Simulation summary

ordered Ge0.5Si0.5As (No. 8); r²SCAN+rVV10; net magnetic moment μ: 0.00 μB/atom
GeO2 (No. 10); HSE06; net magnetic moment μ: 0.00 μB/atom
ordered Mg3As1.5P0.5 (No. 137); r²SCAN+rVV10; net magnetic moment μ: 0.00 μB/atom
KPtBi (No. 198); r2SCAN; net magnetic moment μ: 0.00 μB/atom
Sc3CdC (No. 221); r2SCAN (remark: the magnetic order is undecided); net magnetic moment μ: 0.16 μB/atom
ordered Cd0.5Zn0.5O (No. 122); HSE06; net magnetic moment μ: 0.00 μB/atom
K2WO3(TeO3) (No. 198); HSE06; net magnetic moment μ: 0.00 μB/atom
Sn4O7 (No. 84); r²SCANh; net magnetic moment μ: 0.00 μB/atom
Ag2NiPdO4 (No. 10); r²SCAN+U; net magnetic moment μ: 0.00 μB/atom
Cr3Al2Ge4 (No. 59); r2SCAN (remark: the magnetic order is undecided); net magnetic moment μ: 0.78 μB/atom
Ba3PtS2 (No. 139); r2SCAN; net magnetic moment μ: 0.00 μB/atom
La2SbO (No. 129); r²SCAN+rVV10; net magnetic moment μ: 0.00 μB/atom
Li2TiSe3 (No. 12); r²SCAN+rVV10; net magnetic moment μ: 0.00 μB/atom
AgCdSbSe4 (No. 82); r²SCAN+rVV10; net magnetic moment μ: 0.00 μB/atom
Ca2Rh3Sb (No. 166); r2SCAN; net magnetic moment μ: 0.00 μB/atom
Li10Ca9La6Mg4Au16Te15 (No. 123); r2SCAN; net magnetic moment μ: 0.00 μB/atom
Li2YScCO2 (No. 160); r2SCAN; net magnetic moment μ: 0.00 μB/atom
wurtzite AlAs (P63mc); r²SCAN+rVV10; net magnetic moment μ: 0.00 μB/atom
BaFe2Sb2 (No. 139); r2SCAN; net magnetic moment μ: 0.00 μB/atom
Lu2Sc6MgIr9 (No. 148); r2SCAN; net magnetic moment μ: 0.00 μB/atom
HfNbCN (No. 123); r2SCAN; net magnetic moment μ: 0.00 μB/atom
CrTiSbO6 (No. 13); r²SCAN+U; net magnetic moment μ: 0.00 μB/atom
LiBeSiAsSe2 (C2221); r2SCAN; net magnetic moment μ: 0.00 μB/atom
BeSiO3 (No. 72); r2SCAN; net magnetic moment μ: 0.00 μB/atom